{"compound": "YSc2Mg2 intermetallic", "space_group": "I4/mmm", "system": "(105) surface plane", "method": "GGA-PBEsol", "surface formation energy [J m⁻²]": 1.09}
{"compound": "HfVW intermetallic", "space_group": "Imma", "system": "(001) surface plane", "method": "r²SCAN", "surface formation energy [J m⁻²]": 2.66}
{"compound": "K4Au8Ga intermetallic", "space_group": "C2/m", "system": "(401) surface plane", "method": "r²SCAN", "surface formation energy [J m⁻²]": 0.53}
{"compound": "calcium indium tantalum oxide (Ca2InTaO6)", "space_group": "P2_1/c", "system": "(001) surface plane", "method": "r²SCAN", "surface formation energy [J m⁻²]": 1.32}
{"compound": "zinc indium tin arsenide (ZnIn2SnAs4)", "space_group": "I-42m", "system": "(110) surface plane", "method": "r2SCAN+rVV10", "surface formation energy [J m⁻²]": 0.74}
{"compound": "manganese gallium silicide (Mn5Ga2Si)", "space_group": "I4/mmm", "system": "(116) surface plane", "method": "r²SCAN", "surface formation energy [J m⁻²]": 1.62}
{"compound": "δ-MoN", "space_group": "P63mc", "system": "(30-31) surface", "method": "r2SCAN+rVV10", "surface formation energy [J m⁻²]": 2.87}
{"compound": "NdMg12 intermetallic", "space_group": "I4/mmm", "system": "(101) surface plane", "method": "r²SCAN", "surface formation energy [J m⁻²]": 0.82}
{"compound": "ZrTiN2", "space_group": "P4/mmm", "system": "(110) surface", "method": "r²SCAN", "surface formation energy [J m⁻²]": 1.45}
{"compound": "chalcopyrite AlCuS2(110) surface", "method": "r2SCAN+rVV10", "surface formation energy [J m⁻²]": 0.78}
{"compound": "Sr2ErMoO6", "space_group": "P21/c", "system": "(001) surface", "method": "r²SCAN", "surface formation energy [J m⁻²]": 1.12}
{"compound": "Ti3Ir3Al2 intermetallic", "space_group": "R3m", "system": "(01-18) surface plane", "method": "GGA-PBEsol", "surface formation energy [J m⁻²]": 2.20}